DFT results

Task: estimate the r2SCAN meta-GGA result for a Hf substitutional on Zr (HfZr) (site 1 of 2) in rhombohedral Zr2WTi2C5 (R3m, rhombohedral) (1 of 8 replaced).
Answer: substitution energy -0.24 eV

Task: estimate the MACE-MPA-0 (machine-learned potential) result for a Ga substitutional on Pt (GaPt) (site 2 of 3) in tetragonal Pt3Al (P4/mbm, tetragonal) (1 of 24 replaced).
Answer: substitution energy -0.44 eV

Task: estimate the PET-OMat-S+D3(BJ) (machine-learned potential) result for Al substituting for Ga (site 2 of 8) in Ga8P5As3 (P3m1) (1 in 24).
Answer: substitution energy -0.35 eV

Task: estimate the HSE06 hybrid DFT result for a Pt substitutional on Rh (PtRh) in cubic KSrRhH6 (F-43m, cubic) (1 of 8 replaced) (remark: doubtful: it includes the strain energy of another functional's geometry).
Answer: substitution energy 1.26 eV